Simulation summary

| compound | case | theory | remark | log10 of the net turnover frequency in s⁻¹ at 150 °C, neglecting competing reactions | log10 of the net turnover frequency in s⁻¹ at 250 °C, neglecting competing reactions | log10 of the net turnover frequency in s⁻¹ at 350 °C, neglecting competing reactions |
|---|---|---|---|---|---|---|
| a-SiO2 with an OH site density of 4.1 sites/nm² | reaction [C4H7O2]* + HfCp(NMe2)3 → NMe2* + [C4H7O2]Hf(C5H5)(NMe2)2 (HfCp(NMe2)3 = (cyclopentadienyl)tris(dimethylamido)hafnium) at a full inhibitor layer of butanoic acid (bound by nPrCOOH + OH* → C4H7O2* + H2O; 3.4 per nm²), less one molecule per cell,, 1.45 nm² supercell, gas pressure 10 Pa | transition-state theory on r2SCAN+rVV10 | not checked against measurements; a higher saddle may lie on the way; an unconfirmed saddle; one patch of a glass that a learned potential made; the by-product is still bonded; the separated products may be too high; the slab has a lower form; with estimated vibrations | -13.1 | -11.6 | -10.5 |
| bare Ru(0001) | reaction Hf(NMe2)4 → C8H23HfN4* + H* (by C-H scission; Hf(NMe2)4 = tetrakis(dimethylamido)hafnium) at a full inhibitor layer of trimethoxy(propyl)silane (bound by Si(nPr)(OMe)3 → SiC6H15O3* + ½ H2; 1.9 per nm²), less one molecule per cell,, 1.57 nm² cell, gas at 10 Pa | transition-state theory on optB88-vdW//r2SCAN+rVV10 | not checked against measurements; an unconfirmed saddle; assumes that the H is carried off; with estimated vibrations | 4.1 | 4.1 | 4.0 |